Calculations on BaHf2PbS4Se2 (space group Pmn2_1, #31) with HSEsol yield a calculated bandgap of 1.48 eV.
With GW (G0W0@r2SCAN), we obtain for Ca2Mg2(CN2)N2 (space group R-3m) a calculated bandgap of 4.67 eV.
Calculations on AlAsGe2In2Li2 (space group Cc, #9) with r2SCAN yield a calculated bandgap of 0.61 eV.
With HSE06, we obtain for Ga2GeTe (space group I-42d, #122) a calculated bandgap of 1.13 eV.